With PBEsol on rescaled r2SCAN geometries, we obtain for an isolated [0001] nanowire with a diameter of 0.61 nm, made of Si2V [P6_222] (modeled as a periodic V5Si10 cell of 15 atoms) (remark: not checked against measurements; partly reconstructed from the ideal cut) a per-atom excess energy E_exc vs. bulk (0 K) of 1.106 eV/atom and a surface excess energy based on nominal area at 0 K of 2.18 J m-2.